First-principles data

PBE0 run on AlIn5P3As3 (Pm, #6) finished: calculated band gap = 1.96 eV